DFT results

Q: What does DFT (r2SCAN) give for Gd3Am2O10 in C2/m?
A: The calculated band-gap energy is 0.0 eV.

Task: estimate the DFT (r2SCAN) result for Ca2Cu2In in Immm.
Answer: calculated band-gap energy 0.0 eV

Task: estimate the DFT (r2SCAN) result for Cs3NdMo3O12 in Pnma (remark: 4f levels left out).
Answer: calculated band-gap energy 4.2 eV

Q: What does DFT (r2SCAN) give for NiSn2 in P-1?
A: The calculated band-gap energy is 0.0 eV.

Task: estimate the r2SCAN+U result for TlNpSn2Cl8 in P-1.
Answer: calculated band-gap energy 2.7 eV

Q: What does DFT (r2SCAN) give for HfTi3 in Cmcm?
A: The calculated band-gap energy is 0.0 eV.

Task: estimate the hybrid DFT (HSE06) result for NbOTe4Cl4 in P-1.
Answer: calculated band-gap energy 1.2 eV

Task: estimate the hybrid DFT (HSE06) result for TlBi2InO6 in R3.
Answer: calculated band-gap energy 3.3 eV

Q: What does hybrid DFT (HSE06) give for RbNdBeF6 in P21/m (remark: 4f levels left out)?
A: The calculated band-gap energy is 9.6 eV.

Q: What does r2SCAN+rVV10 give for HfTaTe4 in P2/m?
A: The calculated band-gap energy is 0.0 eV.

Q: What does DFT (r2SCAN) give for Rb2SrAs2O7 in C2/c?
A: The calculated band-gap energy is 4.4 eV.

Task: estimate the hybrid DFT (HSE06) result for Na2ZnSiO4 in Pna21.
Answer: calculated band-gap energy 5.1 eV

Q: What does hybrid DFT (HSE06) give for TbY3S6 in P21/m (remark: 4f levels left out)?
A: The calculated band-gap energy is 1.9 eV.

Task: estimate the DFT (r2SCAN) result for BaMn2Sn2 in I4/mmm.
Answer: calculated band-gap energy 0.0 eV

Q: What does DFT (r2SCAN) give for Tl2CuAsO4 in P21/c?
A: The calculated band-gap energy is 1.5 eV.

Q: What does hybrid DFT (HSE06) give for Cs2RuBr6 in I4/mmm?
A: The calculated band-gap energy is 1.7 eV.

Q: What does hybrid DFT (HSE06) give for C24H30S2Se4 in P-1?
A: The calculated band-gap energy is 1.7 eV.

Q: What does DFT (r2SCAN) give for MnAu8In2 in Immm?
A: The calculated band-gap energy is 0.0 eV.

Q: What does hybrid DFT (HSE06) give for Y4ScP5 in I4/m?
A: The calculated band-gap energy is 0.0 eV.

Task: estimate the r2SCAN+rVV10 result for C12H32CaO19 in C2.
Answer: calculated band-gap energy 5.2 eV

Task: estimate the hybrid DFT (HSE06) result for C4H12Cl3CuN2 in C2/c.
Answer: calculated band-gap energy 4.7 eV

Q: What does hybrid DFT (HSE06) give for Ba2InGeSe5 in Cmc21?
A: The calculated band-gap energy is 0.0 eV.

Task: estimate the hybrid DFT (HSE06) result for K3ScU2S6 in C2/m.
Answer: calculated band-gap energy 0.4 eV

Task: estimate the r2SCAN+rVV10 result for Ta2TeS3 in Imm2.
Answer: calculated band-gap energy 0.0 eV

Q: What does DFT (r2SCAN) give for Pd2Au6Ga in P-1?
A: The calculated band-gap energy is 0.0 eV.

Q: What does r2SCAN+rVV10 give for Rb2PaI2Br4 in I4/mmm?
A: The calculated band-gap energy is 1.2 eV.

Q: What does hybrid DFT (HSE06) give for Ga4SbAs3 in P-43m?
A: The calculated band-gap energy is 0.8 eV.
When GaAs0.75Sb0.25 (alloy, F-43m) is measured, the band gap is 1.08 eV (film, 300 K, photoemission).

Q: What does hybrid DFT (HSE06) give for FeF2 in Pbcn?
A: The calculated band-gap energy is 3.5 eV.

Task: estimate the hybrid DFT (HSE06) result for TlCu2ICl2 in P21/m.
Answer: calculated band-gap energy 3.3 eV

Q: What does hybrid DFT (HSE06) give for C13H20Br2O5 in P1?
A: The calculated band-gap energy is 5.7 eV.

Q: What does hybrid DFT (HSE06) give for CaSn3Te4 in I4/mmm?
A: The calculated band-gap energy is 0.4 eV.

Task: estimate the hybrid DFT (HSE06) result for LiOsCl6 in C2/m.
Answer: calculated band-gap energy 1.8 eV